HSE06 with spin-orbit coupling gives O5 Os1 Tl4 [I4] a fraction of the CBM spin texture along a single axis (HSE06) of 99 %, a CB-edge spin splitting Δ_c from HSE06 of 120 meV, a HSE06 band gap including spin-orbit coupling of 1.25 eV, a HSE06 spin-splitting energy ΔE at the VBM of 108 meV, a coefficient of the k-linear term in the conduction-band-edge spin splitting calculated with HSE06 of 0.61 eV Å and an overall uniaxial spin fraction at the conduction band minimum in HSE06 of 40 %.
HSE06 with spin-orbit coupling gives As1 Ba2 Bi1 F5 Tl1 [P3m1] a fraction of the CBM spin texture along a single axis (HSE06) of 50 %, a CB-edge spin splitting Δ_c from HSE06 of 137 meV, a HSE06 band gap including spin-orbit coupling of 0.56 eV, a single-axis spin fraction at the valence band edge in HSE06 of 50 %, a HSE06 spin-splitting energy ΔE at the VBM of 8 meV and a linear spin-splitting coefficient at the valence band maximum (HSE06) of 0.29 eV Å.
HSE06 with spin-orbit coupling predicts that As1 Bi1 F5 Pb2 Tl1 [P3m1] has a fraction of the CBM spin texture along a single axis (HSE06) of 50 %, a CB-edge spin splitting Δ_c from HSE06 of 144 meV, a HSE06 band gap including spin-orbit coupling of 0.91 eV, a single-axis spin fraction at the valence band edge in HSE06 of 50 %, a HSE06 spin-splitting energy ΔE at the VBM of 52 meV and a linear spin-splitting coefficient at the valence band maximum (HSE06) of 0.78 eV Å.
HSE06 with spin-orbit coupling predicts that Bi1 O6 Pb1 Y1 Zr1 [R3] has a fraction of the CBM spin texture along a single axis (HSE06) of 99 %, a CB-edge spin splitting Δ_c from HSE06 of 196 meV, a HSE06 band gap including spin-orbit coupling of 3.69 eV, a HSE06 spin-splitting energy ΔE at the VBM of 10 meV, a coefficient of the k-linear term in the conduction-band-edge spin splitting calculated with HSE06 of 0.93 eV Å and an overall uniaxial spin fraction at the conduction band minimum in HSE06 of 79 %.
HSE06 with spin-orbit coupling predicts that ordered Sn0.5Ge0.5Te [R3m] has a fraction of the CBM spin texture along a single axis (HSE06) of 51 %, a CB-edge spin splitting Δ_c from HSE06 of 89 meV, a HSE06 band gap including spin-orbit coupling of 0.40 eV, a HSE06 spin-splitting energy ΔE at the VBM of 124 meV, a coefficient of the k-linear term in the conduction-band-edge spin splitting calculated with HSE06 of 2.01 eV Å and an overall uniaxial spin fraction at the conduction band minimum in HSE06 of 37 %.
HSE06 with spin-orbit coupling gives (NH4)3Pb3BiTe4F4 [P3m1] a fraction of the CBM spin texture along a single axis (HSE06) of 50 %, a CB-edge spin splitting Δ_c from HSE06 of 68 meV, a HSE06 band gap including spin-orbit coupling of 0.08 eV, a single-axis spin fraction at the valence band edge in HSE06 of 50 %, a HSE06 spin-splitting energy ΔE at the VBM of 82 meV and a linear spin-splitting coefficient at the valence band maximum (HSE06) of 2.53 eV Å.
HSE06 with spin-orbit coupling gives CsPbF3 [P4mm] a fraction of the CBM spin texture along a single axis (HSE06) of 50 %, a CB-edge spin splitting Δ_c from HSE06 of 250 meV, a HSE06 band gap including spin-orbit coupling of 3.56 eV, a single-axis spin fraction at the valence band edge in HSE06 of 50 %, a HSE06 spin-splitting energy ΔE at the VBM of 42 meV and a linear spin-splitting coefficient at the valence band maximum (HSE06) of 0.50 eV Å.
HSE06 with spin-orbit coupling predicts that Pb3BiAuS5 [R3m] has a fraction of the CBM spin texture along a single axis (HSE06) of 50 %, a CB-edge spin splitting Δ_c from HSE06 of 0.000 meV, a HSE06 band gap including spin-orbit coupling of 0.52 eV, a single-axis spin fraction at the valence band edge in HSE06 of 58 %, a HSE06 spin-splitting energy ΔE at the VBM of 14 meV and a linear spin-splitting coefficient at the valence band maximum (HSE06) of 0.16 eV Å.
HSE06 with spin-orbit coupling gives Hg3 N2 O4 [P3m1] a fraction of the CBM spin texture along a single axis (HSE06) of 50 %, a CB-edge spin splitting Δ_c from HSE06 of 0.000 meV, a HSE06 band gap including spin-orbit coupling of 2.53 eV, a HSE06 spin-splitting energy ΔE at the VBM of 7 meV, a coefficient of the k-linear term in the conduction-band-edge spin splitting calculated with HSE06 of 0.14 eV Å and an overall uniaxial spin fraction at the conduction band minimum in HSE06 of 50 %.